DFT results

Within DFT-HSE06, LiAgCdGeSe3Te in P1 is found to have an energy of mixing from Li2CdGeSe3Te and Ag2CdGeSe3Te in the Cm structure of -1.634 meV/atom.
LiAg3Cd2Ge2Se6Te2 in P1 was studied in DFT-HSE06, where its energy of mixing from Li2CdGeSe3Te and Ag2CdGeSe3Te in the Cm structure equals -0.122 meV/atom.